DFT results

Fe1 Ni1 [Pm-3m, No. 221]
functional: SevenNet-l3i5 (machine-learned potential)
energy relative to the P42/mmc structure: 35.08 meV/atom

Pt1 S1 [Fm-3m, No. 225]
functional: M06-SX
remark: doubtful: it includes the strain energy of another functional's geometry
energy relative to the P42/mmc structure: 669.6 meV/atom